Q: What does DFT (LDA) give for PtS2 (space group P-3m1) (-1% biaxial strain in the (0001) plane)?
A: The lowest q = 0 optical phonon frequency ν_opt (minus sign if imaginary) is 299.5 cm^-1.

Task: estimate the DFT-PBEsol result for MoNb (space group Pm3̄m) (remark: without LO-TO splitting).
Answer: highest optical phonon frequency at Γ 259 cm^-1